HSE06+SOC gives beta-Sr₂GeN₂ an intrinsic charge-carrier density (ni, 300 K) of 2e+19 cm⁻³, an intrinsic charge-carrier density (ni, 600 K) of 4.8e+19 cm⁻³ and an intrinsic charge-carrier density (ni, 900 K) of 8e+19 cm⁻³.